Computed values

ωB97M-V/C-PCM//B3LYP-D4 predicts that the aqueous cleavage of the Si-N bond of Si(NH2)3-N(CH3)SiH3 (a cluster model of SiCN) by OH⁻ (3 further explicit waters, etchant at 1 mol/L, associative path) (remark: this method missed its lab check; the change with temperature is unreliable; ωB97M-V's Si-N barriers are far below those from measured etch rates) has a log10(k_Eyring/s⁻¹) per bond at 80 °C with 1 mol/L etchant of -1.9.

DLPNO-CCSD(T)/CBS//B3LYP-D4 plus ωB97M-V/SMD solvation predicts that the aqueous cleavage of the Si-O bond of SiF2-O in the ring SiF2O(SiH2O) (a cluster model of strained SiO2) by HF2⁻ (3 further explicit waters, etchant at 1 mol/L, associative path) (remark: this method missed its lab check; the change with temperature is unreliable) has a log10(k_Eyring/s⁻¹) per bond at 80 °C with 1 mol/L etchant of 6.2.

ωB97M-V/C-PCM//B3LYP-D4 gives the reaction of the OH⁻ anion with Si(OSiH3)2Cl–OSiH3 (model compound for SiO2) that cleaves the Si–O linkage in water (associative attack at 1 molar etchant, with 3 more water molecules included explicitly) (remark: this method missed its lab check; the change with temperature is unreliable) a log10(k_Eyring/s⁻¹) per bond at 80 °C with 1 mol/L etchant of 2.3.

PBE0-D3(BJ)/SMD//B3LYP-D4 gives Si–N bond scission by N(CH3)4⁺/OH⁻ in water for the Si(OH)3-N(SiH3)2 cluster model of silicon nitride (3 additional explicit water molecules, 1 M preassociated etchant, associative pathway) (remark: this method missed its lab check; the change with temperature is unreliable; ωB97M-V's Si-N barriers are far below those from measured etch rates) a log10(k_Eyring/s⁻¹) per bond at 80 °C with 1 mol/L pre-associated etchant of 2.5.

ωB97M-V/C-PCM//B3LYP-D4 gives the aqueous oxidation of the Ge-H bond of GeH(GeH3)2-H (a cluster model of germanium) by peracetic acid with HF (+3 explicit H2O, [preassociated etchant] = 1 M, one-step oxidation) (remark: this method missed its lab check; the change with temperature is unreliable; B3LYP-D4 and ωB97M-V disagree, so the saddle may be misplaced; probably too high, as this functional overestimates saddles with a long O-O bond; ωB97M-V's barriers for Ge and SiGe are far above those from measured etch rates) a log10(k_Eyring/s⁻¹) per bond at 80 °C with 1 mol/L pre-associated etchant of -10.1.

r2SCAN-D4/SMD//B3LYP-D4 predicts that the SiH2F-SiH3 + CH3CO3H reaction (aqueous Si-Si oxidation, cluster model of Si) (3 extra explicit H2O, [etchant] = 1 M, multistep oxidation pathway) (remark: this method missed its lab check; the change with temperature is unreliable) has a log10(k_Eyring/s⁻¹) per bond at 80 °C with 1 mol/L etchant of 7.2.

LC-ωPBE-D3(BJ)/SMD//B3LYP-D4 predicts that the aqueous oxidation of the Si-Si bond of Si(OH)2-Si on an edge of a ten-atom cage cut from silicon and capped with H, as on a (100) face (a cluster model of silicon) by H2O2 (3 further explicit waters, etchant at 1 mol/L, multistep oxidation) (remark: this method missed its lab check; the change with temperature is unreliable) has a log10(k_Eyring/s⁻¹) per bond at 80 °C with 1 mol/L etchant of -3.4.

r2SCAN-D4/SMD//B3LYP-D4 gives the wet-etch step in which HF in water breaks the Si-O bond of the SiO2 cluster model Si(OSiH3)F2-OSiH3 (associative attack at 1 molar etchant, with 3 more water molecules included explicitly) (remark: this method missed its lab check; the change with temperature is unreliable) a log10(k_Eyring/s⁻¹) per bond at 80 °C with 1 mol/L etchant of 5.1.

LC-ωPBE-D3(BJ)/SMD//B3LYP-D4 gives the Si–H bond-breaking reaction of Si(OSiH3)3–H, a cluster model for native SiO_x on Si, with H2F3⁻(aq) (associative attack at 1 molar etchant, with 3 more water molecules included explicitly) (remark: this method missed its lab check; the change with temperature is unreliable; B3LYP-D4 and ωB97M-V disagree, so the saddle may be misplaced) a log10(k_Eyring/s⁻¹) per bond at 80 °C with 1 mol/L etchant of -2.0.

PBE0-D3(BJ)/SMD//B3LYP-D4 predicts that the Ti(OH)3-NHTi(OH)3 + H3PO4 reaction in water (Ti–N cleavage, cluster model of an oxidized Ti nitride surface) (3 additional explicit H₂O, etchant at 1 mol L⁻¹, path starting with binding of the new group at the metal center) (remark: this method missed its lab check; the change with temperature is unreliable; the metal has fewer neighbors than in many solids, so may react far more easily than its film; the metal may hold too few waters; ωB97M-V's barriers on metals are below measured ones; forms with a further bridge, which can be much lower, were left out) has a log10(k_Eyring/s⁻¹) per bond at 80 °C with 1 mol/L etchant of 8.0 and a log10(k_Eyring/s⁻¹) per bond at 160 °C with 1 mol/L etchant of 8.9.

PBE0-D3(BJ)/SMD//B3LYP-D4 predicts that the aqueous cleavage of the Sn-O bond of Sn(OH)3-OZn(OH)(H2O)2 (a cluster model of an oxide of In, Ga, Zn or Sn, such as IGZO or ITO) by H2O2 (keeping its O-O bond) (3 additional explicit H₂O, etchant at 1 mol L⁻¹, path starting with binding of the new group at the metal center) (remark: this method missed its lab check; the change with temperature is unreliable; another path, with a much lower barrier, may be taken instead; the metal has fewer neighbors than in many solids, so may react far more easily than its film; the metal may hold too few waters; ωB97M-V's barriers on metals are below measured ones; forms with a further bridge, which can be much lower, were left out) has a log10(k_Eyring/s⁻¹) per bond at 80 °C with 1 mol/L etchant of 5.6.

LC-ωPBE-D3(BJ)/SMD//B3LYP-D4 gives hydrolysis of the Si–N bond in the silicon nitride cluster model SiH(OH)2-NHSiH3 by water in aqueous solution (direct reaction in pure water with 3 more waters included explicitly, no intermediate adduct) (remark: this method missed its lab check; the change with temperature is unreliable; ωB97M-V's Si-N barriers are far below those from measured etch rates) a log10 of the Eyring rate constant per bond (s⁻¹) in pure water at 80 °C of -0.6 and a log10 of the Eyring rate constant per bond (s⁻¹) in pure water at 160 °C of 0.5.